Simulation summary

## interstitial H near the interface of SiO2 on 4H-SiC(11-20), 1.5 Å into the 4H-SiC from interface 1, bonded to 1 C + 1 Si at charge +1, bonded to 2 Si at charge -1
HSE06 results
remark: one site in one model; this method missed its lab check
effective correlation energy U (negative for negative-U behavior), charge state 0: -0.30 eV